Relaxed structures from a DFT study of a free-standing 0.43 nm diameter [110] nanowire of Mo3Si (Pm-3n); 7 atoms per repeat

They can include metastable forms, forms that only their symmetry keeps from distorting, and reference structures, such as a clean host or a free molecule. Many lattices were held, and may come from another functional.

A wire (5 Mo and 2 Si atoms), relaxed in PBEsol:
7
Lattice="6.9143 0 0 0 15.4 0 0 -7.7 13.3368" pbc="T F F"
Mo 5.314 4.193 5.496
Mo 4.286 2.111 6.658
Si 0.039 2.508 6.671
Mo 2.629 3.411 6.663
Mo 0.389 4.904 6.677
Si 3.676 5.64 6.669
Mo 5.307 4.184 7.843

A wire (5 Mo and 2 Si atoms), relaxed in PBEsol:
7
Lattice="6.9143 0 0 0 15.4 0 0 -7.7 13.3368" pbc="T F F"
Mo 5.237 4.232 5.556
Mo 4.456 2.142 6.668
Si 0.041 2.536 6.668
Mo 2.516 3.354 6.668
Mo 0.704 4.849 6.668
Si 3.417 5.606 6.668
Mo 5.237 4.232 7.781

A wire (5 Mo and 2 Si atoms), relaxed in r2SCAN:
7
Lattice="6.9143 0 0 0 15.4 0 0 -7.7 13.3368" pbc="T F F"
Mo 5.319 4.204 5.482
Mo 4.322 2.085 6.668
Si 0.034 2.518 6.664
Mo 2.633 3.388 6.652
Mo 0.373 4.921 6.68
Si 3.666 5.635 6.672
Mo 5.293 4.199 7.861
